Calculated properties

Calculations on orthorhombic Ti₃Pt₄Al (Pmma) with r2SCAN meta-GGA yield a heat of formation of -0.99 eV/atom.
Calculations on hexagonal Zr₅TiAl₃ (P6₃/mcm) with r2SCAN meta-GGA yield a heat of formation of -0.38 eV/atom.
Calculations on triclinic IrSi₃As₂ (P1) with r2SCAN meta-GGA yield a heat of formation of -0.30 eV/atom.
With r2SCAN meta-GGA, we obtain for Ti2Co3Si2 (R3m) a heat of formation of -0.67 eV/atom.
With r2SCAN+rVV10, we obtain for monoclinic C₁₂H₁₀N₂S₂ (P2₁) a heat of formation of 0.08 eV/atom.
Calculations on Zr4Co7Si6 (Im-3m) with r2SCAN meta-GGA yield a heat of formation of -0.71 eV/atom.
With r2SCAN+rVV10, we obtain for triclinic KOs₂O₈ (P1̄) a heat of formation of -1.22 eV/atom.
With r2SCAN meta-GGA, we obtain for trigonal rubidium hexafluoroplatinate(IV) (Rb₂PtF₆) (P3̄m1) a heat of formation of -2.39 eV/atom.
Calculations on tetragonal LiPdPtGa (I4̄m2) with r2SCAN meta-GGA yield a heat of formation of -0.76 eV/atom.
Calculations on tetragonal VPd₁₂Sn₃ (P4/mmm) with r2SCAN meta-GGA yield a heat of formation of -0.44 eV/atom.
With r2SCAN+rVV10, we obtain for Tl3Bi3PaS8 (R-3m) a heat of formation of -0.77 eV/atom.
Calculations on tetragonal ordered Hf₀.₅Ti₀.₅CuGe₂ (P4mm) with r2SCAN meta-GGA yield a heat of formation of -0.37 eV/atom.